crystal & symmetry & method & result \\
\hline
CuCo & P$\bar{6}$m2 & DFT-r2SCAN & net moment 0.89 μB per atom \\
ZnNi$_{6}$Co & Fm$\bar{3}$m & DFT-PBEsol & calculated band gap 0.00 eV \\